{"formula": "orthorhombic GeTi2O6", "sg": "C222, #21", "xc": "LDA", "computed band gap [eV]": 3.62}